DFT results

We ran PBEsol on the (100) surface of BaSr2RhO5 (Immm) (3.8 Å film) and found that its net moment is 0.11 μB/atom.
When MnFe2CoNi2 (P4/mmm) is calculated with PBEsol (remark: doubtful), the net moment is 1.23 μB/atom.
We ran MVS on CrAlSe3 (Cmc21) and found that its net moment is 0.60 μB/atom.
We ran r²SCAN on the (100) surface of NdIr2Ge2 (P4/nmm) (4.2 Å film) and found that its net moment is 0.66 μB/atom.
We ran PBEsol on Ir2TbB2 (100) (Fddd, No. 70) (8.7 Å film) and found that its net moment is 1.17 μB/atom.
We ran PBEsol on a (001) film of Co2Pt (about 11 Å thick) and found that its net moment is 1.36 μB/atom.
When ZrNi5Pt3 (Imm2) is calculated with PBEsol, the net moment is 0.21 μB/atom.
When the (11$\bar{2}$0) hexagonal MnPtGe surface (P$\bar{6}$m2, no. 187) (4.2 Å thin film) is calculated with PBEsol+SOC, the net moment is 1.30 μB/atom.
When a (100) film of Rh4Ni5 (about 8 Å thick ({110} on the underlying cubic axes), with Co for the outermost Ni) is calculated with PBEsol, the net moment is 0.76 μB/atom.
We ran LDA on a (0001)-cut slab of Mn$_2$Ga$_2$Si (roughly 10 angstroms thick, using the ordered phase's crystallographic axes, outermost gallium atoms replaced by indium) and found that its net moment is 0.86 μB/atom.
We ran N12 on monoclinic Mg$_2$Co$_3$O$_8$ (C2/m, no. 12) and found that its net moment is 0.23 μB/atom.
We ran r²SCAN on the (010) orthorhombic Sc$_3$CoCu$_2$ surface (Cmmm, no. 65) (6.7 Å thin film) and found that its net moment is 0.00 μB/atom.
We ran PBEsol on orthorhombic Sc$_2$Co$_3$Cu$_2$Au$_2$ (Fmm2, no. 42) and found that its net moment is 0.37 μB/atom.
We ran HISS on the (11$\bar{2}$0) trigonal InMnVF$_6$ surface (P312, no. 149) (5.5 Å thin film) and found that its net moment is 0.78 μB/atom.
When the (001) surface of FePt2 (I41/amd) (5.7 Å film) is calculated with HISS, the net moment is 1.45 μB/atom.
When SmCo2Ge2 (I4/mmm) is calculated with r²SCAN, the net moment is 1.15 μB/atom.
We ran PBEsol+U on the (100) monoclinic VAlO$_3$ surface (P2$_1$/m, no. 11) (19.6 Å thin film) (remark: not the ground state) and found that its net moment is 0.40 μB/atom.
When the (100) tetragonal MnFeCoNi surface (I$\bar{4}$m2, no. 119) (6.9 Å thin film) is calculated with PBEsol (remark: doubtful), the net moment is 1.12 μB/atom.
When the (110) cubic Cs$_2$KCrBr$_6$ surface (Fm$\bar{3}$m, no. 225) (7.9 Å thin film) is calculated with PBEsol, the net moment is 0.30 μB/atom.
When rhombohedral BaOsF$_6$ (R$\bar{3}$, no. 148) is calculated with AM05, the net moment is 0.25 μB/atom.
When orthorhombic CrIr$_2$Rh (Ama2, no. 40) is calculated with LDA, the net moment is 0.06 μB/atom.
We ran HSE06 on the (10$\bar{1}$0) rhombohedral Tl$_2$MnSnCl$_6$ surface (R$\bar{3}$, no. 148) (8.6 Å thin film) (remark: not the ground state) and found that its net moment is 0.50 μB/atom.
We ran HSE06 on the (100) monoclinic MnZrS$_3$ surface (P2$_1$/m, no. 11) (13.9 Å thin film) and found that its net moment is 0.97 μB/atom.
We ran r²SCAN on a (100)-cut slab of CrCo$_5$ (~7 Å thick ({110} of the parent cubic lattice), outermost Co replaced by Mn) (remark: doubtful) and found that its net moment is 1.59 μB/atom.